Calculated properties

- zinc-blende GaAs (F-43m), B on Ga's site next to Mg on Ga's site, charge -1, Cs symmetry: PBEsol at r²SCAN's lattice mean distance from B to 4 As neighbours (for the defect's B, 64-site cell, one k-point) 2.157 Å, mean distance from Mg to 4 As neighbours (for the defect's Mg, 64-site cell, one k-point) 2.549 Å